Simulation summary

SbAsSe in P4/nmm was studied in WC, where its density of states N(E) averaged over approximately E_F ± 0.2 eV equals 0.344 states/eV per atom.